Within HSE06, C10H11N3O2 (P-1) is found to have a computed minimum direct band gap of 2.60 eV and a computed band gap in the presence of spin-orbit coupling of 2.54 eV.

Within r2SCAN, LaCuGa (C2/m) is found to have a volume-specific absorption cross-section σ_abs/V of a small sphere in H₂O (400–700 nm) of 18 μm²/μm³ and a volume-specific absorption cross-section σ_abs/V of a small sphere in H₂O (700–1350 nm) of 6.0 μm²/μm³.

Within r2SCAN, Y3Al4Si6 (P-3m1) is found to have a real dielectric function ε1(633 nm) of 6.7 and an ε2 at 633 nm of 20.

Within r2SCAN, cubic ordered V2W0.5Mo0.5 (F-43m) is found to have a V–V nearest-neighbor distance of 2.46 angstrom, a shortest V–Mo bond length of 2.89 angstrom and a shortest V–W bond length of 2.89 angstrom.

Within r2SCAN with spin–orbit coupling, monoclinic C19H17N (P2_1) is found to have an energy separation of the spin-split valence bands of 0.00 meV and a conduction-band spin splitting of 0.00 meV.

Within r2SCAN, YPdGa4 (Cmcm) is found to have a C11 of 151 GPa, a C12 of 56.5 GPa, a C13 of 77.6 GPa, a C22 of 190 GPa, a C23 of 57.0 GPa and a C33 of 132 GPa.

Within r2SCAN with spin–orbit coupling, tetragonal AgCd2InS4 (I-42m) is found to have an energy separation of the spin-split valence bands of 1 meV, a linear spin-splitting coefficient for holes of 0.05 eV Å and a conduction-band spin splitting of 0.00 meV.

Within r2SCAN+U, monoclinic MgZn4Co6O16 (Cm) is found to have a net magnetization of 0.18 T.

Within r2SCAN, rhombohedral BaPtCuAl (R3m) is found to have a shortest Pt–Al bond length of 2.54 angstrom, a shortest Cu–Al bond length of 2.57 angstrom and a shortest Ba–Cu bond length of 3.19 angstrom.

Within r2SCAN, hexagonal YPd2B (P6_222) (remark: metallic, and in good metals electrons carry most of the heat) is found to have a B/G of 2.87, a longitudinal sound velocity of 5.07 km/s, a shear sound velocity of 2.47 km/s, an average sound velocity of 2.78 km/s, a Debye temperature of 327 K and a minimal lattice thermal conductivity (k_min) of 0.87 W/m·K.

orthorhombic HfTa2Ga (Cmcm) was studied in r2SCAN, where its size of the Ga NMR quadrupolar coupling CQ equals 14.5 MHz and its highest Ga NQR frequency equals 7.92 MHz.

orthorhombic Ni5CuIn2 (Pbam) was studied in r2SCAN, where its mean Bader basin volume V_Bader of Ni equals 12.3 Å³, its mean Bader basin volume V_Bader of Cu equals 12.1 Å³ and its mean Bader basin volume V_Bader of In equals 14.3 Å³.